Calculated properties

## am-InGaZnO4, O atom (neighbours Ga at 1.91 Å (which has 5 O), Zn at 2.01 Å (5 O), In at 2.08 Å (4 O); 2.61 Å from the defect) at an O vacancy (charge 0; the missing O was bonded to 2 In, 1 Ga and 1 Zn; nearest metals In at 1.8 Å, Zn at 1.9 Å, Ga at 2.2 Å, In at 2.7 Å and Zn at 3.2 Å), spectral broadening 1 eV, measured ZnO peak used as the energy calibration standard
r2SCAN with a full core hole results
remark: not checked against measurements; a learned potential made the glass
oxygen K-edge photoabsorption cross section at peak 1 of 2: 1.03 Mb
oxygen K-edge photoabsorption cross section at peak 2 of 2: 0.63 Mb